{"formula": "ZnGaON", "sg": "Pmc21", "xc": "DFT (r2SCAN)", "formation energy per atom [eV/atom]": -1.11}
{"formula": "CaFe2P2", "sg": "I4/mmm, #139", "xc": "DFT (r2SCAN)", "formation energy per atom [eV/atom]": -0.76}
{"formula": "Cs2Cu3IrF12", "sg": "R-3m, #166", "xc": "DFT (r2SCAN)", "formation energy per atom [eV/atom]": -2.14}
{"formula": "CsVI3", "sg": "P6_3/mmc, #194", "xc": "r2SCAN+U+rVV10", "formation energy per atom [eV/atom]": -1.21}
{"formula": "ytterbium oxybromide", "sg": "P4/nmm, #129", "xc": "r2SCAN+rVV10", "formation energy per atom [eV/atom]": -2.88}
{"formula": "SrTiGeO5", "sg": "P2_1/c, #14", "xc": "DFT (r2SCAN)", "formation energy per atom [eV/atom]": -2.86}
{"formula": "Sr3Ti2O5F4", "sg": "I4/mmm, #139", "xc": "DFT (r2SCAN)", "formation energy per atom [eV/atom]": -3.71}
{"formula": "RbEuO2", "sg": "R-3m, #166", "xc": "DFT (r2SCAN)", "formation energy per atom [eV/atom]": -2.51}
{"formula": "Mn2GeS4", "sg": "Pnma", "xc": "DFT (r2SCAN)", "formation energy per atom [eV/atom]": -0.81}
{"formula": "tetragonal La2CoO4", "sg": "I4/mmm", "xc": "r2SCAN+U", "formation energy per atom [eV/atom]": -3.02}
{"formula": "YCrO4F", "sg": "C2/m, #12", "xc": "DFT (r2SCAN)", "formation energy per atom [eV/atom]": -2.87}
{"formula": "Bi3SeS3", "sg": "P2_1/m, #11", "xc": "r2SCAN+rVV10", "formation energy per atom [eV/atom]": -0.31}
{"formula": "SrMoF6", "sg": "R-3, #148", "xc": "r2SCAN+U", "formation energy per atom [eV/atom]": -3.31}
{"formula": "Na2LiAlF6", "sg": "P2_1/c, #14", "xc": "DFT (r2SCAN)", "formation energy per atom [eV/atom]": -3.44}
{"formula": "Cu2ScO4", "sg": "C2/c, #15", "xc": "DFT (r2SCAN)", "formation energy per atom [eV/atom]": -1.82}
{"formula": "lithium hexafluoroantimonate", "sg": "R-3, #148", "xc": "DFT (r2SCAN)", "formation energy per atom [eV/atom]": -2.74}